Calculated properties

Br6 Cu2 K2 Pd1 [C2/m] / r²SCAN + SOC / valence spin splitting 0.00 meV / valence spin splitting coefficient α 0.00 eV Å / conduction spin splitting 0.00 meV / conduction spin splitting coefficient α 0.00 eV Å
N2 Sc3 Zn1 [P6₃/mmc] / r2SCAN meta-GGA / resistivity times mean free path along worst axis 62.7 ×10⁻¹⁶ Ω m² / spin polarisation of current 18 %
Br2 F4 Pt1 Rb2 [I4/mmm] / r2SCAN meta-GGA / electron density of states mass 1.0 m_e / effective density of conduction states at 300 K 2.6e+19 per cm³ / distance to the next conduction band 1.36 eV / hole mass 2.4 m_e / hole density of states mass 4.1 m_e / effective density of valence states at 300 K 2.1e+20 per cm³
Br2 Ca1 O2 Pb2 [C2/m] / r²SCAN+rVV10 / hole mass (at 13° from the normal to the ab plane) 1.7 m_e / hole mass (along b) 2.8 m_e / hole mass (at 13° from a) 32 m_e
Ba2 Cu3 Li1 Sb4 [P-4m2] / r2SCAN meta-GGA / unscreened plasma energy of free electrons 4.34 eV / least unscreened plasma energy over polarisations 2.18 eV / lowest plasmon 12.28 eV / sunlight absorbed by an opaque piece 52 % / daylight through a 10 nm film 45 % / width of hyperbolic range 0.23 eV
Bi4 O13 Si3 Sr1 [P6₃] / r2SCAN meta-GGA / bulk modulus 77 GPa
YPdPt2Ge2 [P-3m1] / r2SCAN meta-GGA / interband ε2 (0.5 eV) 57 / interband ε2 (0.75 eV) 43 / interband ε2 (1 eV) 27 / interband ε2 (1.25 eV) 22 / interband ε2 (1.5 eV) 16 / interband ε2 (2 eV) 12
Na2 O4 U1 [Pbam] / HSE06 hybrid DFT / calculated band gap 3.84 eV
Cu1 Sn4 [I4/mmm] / r2SCAN meta-GGA / colour CIELAB (L*) 95 / colour CIELAB (a*) -1 / colour CIELAB (b*) 1 / colour CIELAB (C*) 2
Fe2 O13 Ru2 Sr8 [C2/m] / r²SCAN+U shifted to the HSE06 gap / refractive index at long wavelengths 2.24 / electronic permittivity 5.03 / refractive index at 589 nm 2.45 / birefringence at long wavelengths 0.248 / birefringence at 589 nm 0.391 / onset of direct absorption at 1 per μm 2.71 eV
C1 Ir1 V2 [R3m] / r2SCAN meta-GGA / field gradient Vzz (C) 0.30 ×10²¹ V/m² / field gradient's asymmetry (C) 0.00
Ca1 Cd1 O4 Sn1 [Imma] / r2SCAN meta-GGA / nearest neighbours (Sn–O) 2.04 Å / nearest neighbours (Ca–O) 2.20 Å / nearest neighbours (Cd–O) 2.28 Å
Ca1 La1 O6 Os1 [P312] / r2SCAN meta-GGA / net moment 0.11 μB per atom
MnPd14Te [Amm2] / r2SCAN meta-GGA / electrons per atom (filled shells, Mn 3d) 5.4 / band centre from the Fermi level (filled shells, Mn 3d) -3.16 eV / electrons per atom (filled shells, Pd 4d) 9.3 / band centre from the Fermi level (filled shells, Pd 4d) -2.50 eV / electrons per atom (filled shells, Te 5s) 1.7 / band centre from the Fermi level (filled shells, Te 5s) -12.84 eV
Mn7F16 [R-3] / r²SCAN+U / volume 13.6 Å³ per atom
O5 Pb1 Y2 [Pbam] / HSE06 hybrid DFT / calculated band gap 2.42 eV